[r2SCAN+rVV10] Fe₂Ga₂Se₅ (P3̄m1, trigonal): ρ = 5.42 g/cm^3, E_coh = 3.75 eV per atom